Pb2CaSrO6 (R3, no. 146); r2SCAN; formation energy from the elements -1.93 eV atom⁻¹